DFT results

NaI in Fm-3m
functional: r2SCAN
melting temperature: 848.1 K
lab value: melting point = 920 K

ordered In0.4Ga0.6P in R3m, No. 160, -0.75% (0001) biaxial strain
functional: PBEsol
strain perpendicular to the (0001) plane: 0.395 %